Simulation summary

ZrS3/WTeSe vdW heterojunction by r2SCAN+rVV10 → interlayer binding energy 17.4 meV/Å², d_interlayer 3.43 Å, dipole-induced potential step at the interface 0.0172 eV